Simulation summary

## orthorhombic MgCrVO4 (Imma)
spin-polarised G₀W₀@HSE06 results
HSE06+G0W0 offset of the lowest empty d level above the conduction band minimum: 0.00 eV

## orthorhombic ScAlTe3 (Cmc21)
r2SCAN+rVV10 results
net magnetization: 0.00 μ_B/atom

## ruthenarsenite (RuAs)
DFT-r2SCAN results
maximum local moment m_max: 0.32 μB
μ_0M_s: 0.00 T
absolute DOS spin polarization at EF: 0.00 %
energy gain of the FM state over the most stable alternative spin configuration: -13 meV per magnetic atom

## monoclinic Ti5O2 (C2/c)
DFT-r2SCAN results
shear modulus: 89 GPa
E: 228 GPa

## monoclinic YAs3Te6 (P21/m)
AMSET (on r2SCAN's bands) results
electron mobility μn in the solar cell: 175.0 cm²/Vs
hole mobility μp in the solar cell: 19.5 cm²/Vs

## monoclinic Ni4Pt5 (C2/m)
DFT-r2SCAN results
calculated energy gap: 0.00 eV

## orthorhombic Ti2NbSi(001) surface (Cmcm)
DFT-r2SCAN results
γ_surf: 2.48 J m-2

## L1₁-ordered PtCu
DFT-r2SCAN results
mass per unit volume: 15.77 g/cm^3
energy relative to the most stable decomposition products: -24 meV/atom
E_coh per atom: 4.97 eV atom⁻¹
DOS(EF): 0.38 per eV per atom
expt.: PtCu (hongshiite, R-3m): density = 15.75 g/cm³

## vacancy-ordered double perovskite Cs2TeCl6
AFQMC on cohesion (with the RPA's size correction) results
AFQMC cohesive energy: 2.85 eV atom⁻¹
correlation share of E_coh: 45.7 %

## orthorhombic Ti4MoCo(100) surface (Amm2)
DFT-r2SCAN results
γ_surf: 2.14 J m-2

## triclinic La2Mo4O15 (P-1), non-spin-polarized
DFT-r2SCAN results
incompressibility: 55 GPa

## monoclinic AgPtO2 (P2/m)
AFQMC on the volume (with the RPA's size correction) results
B_AFQMC: 141.2 GPa
equilibrium volume V0 from auxiliary-field QMC: 13.52 Å3/atom
relative change in cell volume on going from DFT to auxiliary-field QMC: -0.4 %

## rhombohedral Y2FeAl3 (R-3m)
DFT-r2SCAN results
formation enthalpy: -0.43 eV atom⁻¹

## hexagonal LiCuGe(0001) surface (P-6m2)
DFT-r2SCAN results
work function: 3.23 eV

## triclinic RbHSeO3 (P-1)
diffusion Monte Carlo on cohesion (with LDA's fixed nodes, against r2SCAN) results
diffusion Monte Carlo correction to the cohesive energy: 0.01 eV atom⁻¹

## Mg5In3 (Fmmm)
DFT-r2SCAN results
volume: 22.4 Å3/atom